Calculated properties

* Sc3Hf3FeBi2 [P-62m]: r²SCAN + SOC orbital magnetic moment of iron with spins along c 0.013 μB, orbital magnetic moment of bismuth with spins along c 0.002 μB, orbital magnetic moment of scandium with spins along the a axis 0.003 μB, orbital magnetic moment of iron with spins along the a axis 0.045 μB, orbital magnetic moment of bismuth with spins along the a axis 0.004 μB
* pyrite-type RuSe2, valence-band holes: HSE06 + SOC Seebeck coefficient S at T = 900 K and doping concentration 1e+18 cm⁻³ 646 μV K⁻¹, Seebeck coefficient S at T = 900 K and doping concentration 1e+19 cm⁻³ 714 μV K⁻¹, Seebeck coefficient S at T = 900 K and doping concentration 1e+20 cm⁻³ 519 μV K⁻¹, Seebeck coefficient S at T = 900 K and doping concentration 1e+21 cm⁻³ 321 μV K⁻¹
* In6TeO12 [#148], Gd_In defect, in the growth regime where the defect forms most readily: r²SCAN with HSE06 band edges formation energy in the +1 charge state with the Fermi level at the valence band maximum -0.12 eV, formation energy in the 0 charge state with the Fermi level at the valence band maximum 0.54 eV
* CaNbVIr2 [#119]: r²SCAN + SOC orbital magnetic moment of iridium with spins along c 0.012 μB, orbital magnetic moment of iridium with spins along the a axis 0.010 μB
* amorphous Sc0.8Pr0.2O1.5/GaN stack: r2SCAN meta-GGA (remark: a learned potential made the glass) volumetric mass density of the gate dielectric 4.355 g/cc, insulator's high-frequency relative permittivity ε∞ 4.126
* Hf3V2Al6 [Pmmn]: r2SCAN meta-GGA distance to the convex hull 69 meV/atom
* Cu2AuSbS4 [#121], n-type conduction: HSE06 + SOC Seebeck coefficient S at T = 900 K and doping concentration 1e+18 cm⁻³ -119 μV K⁻¹, Seebeck coefficient S at T = 900 K and doping concentration 1e+19 cm⁻³ -208 μV K⁻¹, Seebeck coefficient S at T = 900 K and doping concentration 1e+20 cm⁻³ -164 μV K⁻¹
* NiV2S4 [#12]: r²SCAN + SOC magnetic anisotropy energy density 0.16 MJ/m³, magnetocrystalline anisotropy (MCA) 0.036 meV per magnetic atom, anisotropy field Ba 1.9 T, magnetic hardness parameter 2.14, theoretical maximum energy product 9 kJ/m³
* Nb4AuC2O [P-6m2]: r2SCAN meta-GGA electric field gradient Vzz at Au -33.8 ×10²¹ V/m², asymmetry parameter of the electric field gradient at Au 0.00, absolute value of the nuclear quadrupole coupling constant of gold 448 MHz, frequency of the uppermost Au NQR line 224 MHz
* Na2Sc2UTe6 [C2/m]: r²SCAN+rVV10 average partial charge on sodium by Bader partitioning 0.85 e, average partial charge on scandium by Bader partitioning 1.71 e, average partial charge on uranium by Bader partitioning 1.79 e, average partial charge on tellurium by Bader partitioning -1.15 e
* amorphous HfSiO4, Cr on Hf's site, mean over sites: HSE06 hybrid DFT (remark: this method missed its lab check; a learned potential made the glass; often inside a band) vertical transition level (-1 → -2) relative to the valence band maximum 6.24 eV, vertical (Franck–Condon) -1 → -2 transition level below the CBM -0.30 eV
* Sr6ZrO8 [#225], O_i defect, in the growth regime where the defect forms most readily: r²SCAN with HSE06 band edges formation energy in the +1 charge state with the Fermi level at the valence band maximum 0.47 eV
* La2Mg4CuAu [#38]: r2SCAN meta-GGA electric field gradient Vzz at Au 32.3 ×10²¹ V/m², asymmetry parameter of the electric field gradient at Au 0.02
* Ca6PdAg [I4/mmm]: r2SCAN meta-GGA plasma frequency 2.92 eV, rms Fermi velocity ⟨v_F²⟩^(1/2) 3.76 ×10⁵ m/s, resistivity–mean free path product (ρλ) 26.3 ×10⁻¹⁶ Ω m², minimum plasma energy ħω_p 1.99 eV, maximum plasma energy ħω_p 3.28 eV, ρλ product along the best axis 22.4 ×10⁻¹⁶ Ω m²
* eta-Ti4Ni2O: revPBE+D3 (remark: in its own antiferromagnetic order) total magnetic moment per atom 0.00 μ_B/atom
* BaIrBi3 [#31], Mössbauer hyperfine parameters of 193Ir: r²SCAN+rVV10 Ir quadrupole splitting -1.46 mm/s, electric field gradient Vzz at Ir -8.55 ×10²¹ V/m², asymmetry parameter of the electric field gradient at Ir 0.83
* Rb5AuSb2 [#166]: r²SCAN+rVV10 electric field gradient Vzz at Au -50.9 ×10²¹ V/m², asymmetry parameter of the electric field gradient at Au 0.00, absolute value of the nuclear quadrupole coupling constant of gold 673 MHz, frequency of the uppermost Au NQR line 336 MHz
* Tl3Ce3NpSe8 [R-3m]: r²SCAN+rVV10 shifted to the HSE06 gap refractive index perpendicular to the c axis at 589 nm 2.45, index of refraction along c at a wavelength of 589 nm 2.50
* BaLa2Pt [R3m]: r2SCAN meta-GGA ρλ product along the least favorable axis 53.4 ×10⁻¹⁶ Ω m², transport spin polarization 13 %
* Ca2IrGa3 [#194], Mössbauer hyperfine parameters of 193Ir: r2SCAN meta-GGA Ir quadrupole splitting -1.03 mm/s, electric field gradient Vzz at Ir -6.71 ×10²¹ V/m², asymmetry parameter of the electric field gradient at Ir 0.00
* Ba2ZnGa [#160]: r²SCAN+rVV10 formation energy per atom -0.33 eV per atom
* SrCuScTe2S [Cmcm]: HSE06 + SOC Seebeck coefficient S of the undoped material at 600 K 4 μV K⁻¹, Seebeck coefficient S of the undoped material at 900 K -3 μV K⁻¹
* YGaIrO6 [P-31c], 193Ir Mössbauer spectrum: r2SCAN meta-GGA Ir quadrupole splitting 0.54 mm/s, electric field gradient Vzz at Ir 3.41 ×10²¹ V/m², asymmetry parameter of the electric field gradient at Ir 0.36
* Se2S [C2]: r²SCAN+rVV10 rms vibrational amplitude of selenium along a single axis at T = 0 K 0.051 Å, rms vibrational amplitude of sulfur along a single axis at T = 0 K 0.061 Å
* GdWO4Cl [#12]: r2SCAN meta-GGA root-mean-square displacement of oxygen atoms along a at 298 K 0.116 Å, rms displacement u_rms of O along [010] at T = 298 K 0.136 Å, u_rms of O along c at 298 K 0.119 Å, root-mean-square displacement of chlorine atoms along a at 298 K 0.098 Å, rms displacement u_rms of Cl along [010] at T = 298 K 0.202 Å, u_rms of Cl along c at 298 K 0.103 Å
* Mg2PN3(100) on a PbSe(110) substrate: r²SCAN+rVV10 with HSE06 band edges (remark: this method missed its lab check) CBM of the film relative to the substrate 4.10 eV
* YMnIr [#74], Mössbauer hyperfine parameters of 193Ir: r2SCAN meta-GGA Ir quadrupole splitting -3.60 mm/s, electric field gradient Vzz at Ir -23.2 ×10²¹ V/m², asymmetry parameter of the electric field gradient at Ir 0.19
* BaTm2ZnO5 [Pnma]: r2SCAN meta-GGA electron-polaron mass m_pol 1.4 m_0
* Sc2IrAu [#123]: r2SCAN meta-GGA electric field gradient Vzz at Ir 1.09 ×10²¹ V/m², asymmetry parameter of the electric field gradient at Ir 0.36
* Sr3Pt2Sn4 [C2/m]: r2SCAN meta-GGA electric field gradient Vzz at Pt 14.3 ×10²¹ V/m², asymmetry parameter of the electric field gradient at Pt 0.31
* stannite Cu2ZnGeSe4 [#121], structure from r2SCAN relaxation: G0W0 from HSE06 calculated E_gap 1.11 eV [measured: Cu2ZnGeSe4 (phase not stated): band gap 1.6 eV (direct)]
* Cr2Ru3Ir3 [Pm]: r²SCAN + SOC magnetic anisotropy energy density 0.53 MJ/m³, magnetocrystalline anisotropy (MCA) 0.18 meV per magnetic atom